First-principles data

Calculations on BiGd3O3 in C2/m with r²SCAN yield a ρ of 8.81 g cm⁻³, an energy relative to competing phases of 8 meV per atom and a cohesive energy E_c of 6.23 eV/atom.

With r2SCAN+rVV10, we obtain for GeSiS4 in I-4 an average volume per atom of 23 Å³/atom.